Computed values

Task: estimate the DFT-r2SCAN result for ordered CdGe0.5Si0.5Sb2 [I-4, #82].
Answer: E_f 0.00 eV/atom

Q: What does DFT (LDA) give for SnNiPdZr [F-43m, #216] (remark: doubtful: it includes the strain energy of another functional's geometry)?
A: The E_f is -0.63 eV/atom.

Q: What does r²SCAN+D3(BJ) give for AuSbS2 [Cm, #8]?
A: The E_f is -0.03 eV/atom.

Task: estimate the PET-OMat-S (machine-learned potential) result for In6BP4As3 [R3m, #160].
Answer: E_f -0.06 eV/atom

Task: estimate the OFR2 result for Lu2CaO4 [Cmcm, #63] (remark: doubtful: it includes the strain energy of another functional's geometry).
Answer: E_f -3.45 eV/atom

Task: estimate the DFT-PBEsol result for Hg3Mg3S4Se2 [P3m1, #156].
Answer: E_f -0.78 eV/atom

Q: What does DFT (LDA) give for NiIrWMo [Fmmm, #69] (remark: doubtful: it includes the strain energy of another functional's geometry)?
A: The E_f is -0.15 eV/atom.

Task: estimate the DFT-r2SCAN result for Sn2Ge3Se6 [C2, #5].
Answer: E_f -0.25 eV/atom

Q: What does vdW-DF2 give for CdVI4 [C2/m, #12]?
A: The E_f is -0.82 eV/atom.

Task: estimate the DFT-HSE06 result for MoZrTi2C4 [Pmmm, #47] (remark: doubtful: it includes the strain energy of another functional's geometry).
Answer: E_f -0.72 eV/atom

Task: estimate the PBEsol+SOC result for ZnAt2 [I-42d] (remark: doubtful: it includes the strain energy of another functional's geometry).
Answer: E_f -0.25 eV/atom

Task: estimate the r²SCAN+SOC result for InLiS2 [P-4m2, #115].
Answer: E_f -1.15 eV/atom